Simulation summary

amorphous InGaZnO4 of low density (4.75 g/cm³), O atom (bonded to 1 Ga and 3 Zn at 1.86 to 2.05 Å), defect-free, quenched sample 2 by r2SCAN with semicore states (remark: such values missed their lab check; a learned potential made the glass) -> ¹⁷O quadrupolar coupling constant C_Q 1.71 MHz